cubic Pt (platinum) in Fm-3m, #225 (+2.4% biaxial strain in the (111) plane, other dimensions held) was studied in LAK, where its density of states at the Fermi level equals 2.130 states/eV per atom, its average Fermi velocity equals 3.647 10⁵ m/s, its elastic strain energy equals 21.85 meV per atom and its half-trace of the in-plane stress tensor (compression negative) equals 8.812 GPa.